[DFT (r2SCAN)] cubic copper [Fm-3m], Al_Cu-O_i pair, supercell with 108 lattice sites (remark: not checked against measurements): binding energy of the lowest-energy configuration found (positive = attractive) = 0.661 eV